amorphous SiO2 with 4.1 OH per nm², band of the bend of OH bonded to Si (mixed with the Si-O stretch of OH bonded to Si; the lower in wavenumber of 2 such; 2 modes per cell) at the reacting site after the step O-H* + (O)2Hf(C5H5)(NMe2)* → (O)3Hf(C5H5)* + HNMe2 (earlier: HfCp(NMe2)3 binds at O-H and loses NMe2 as HNMe2, then the grafted group loses NMe2 as HNMe2 to another O-H), 1.5 nm² cell by r2SCAN+rVV10 (remark: such values missed their lab check in r2SCAN+rVV10; one small patch, and a learned potential made the glass; the product may have lower forms) → ω_harm (intensity-weighted mean) 880 cm⁻¹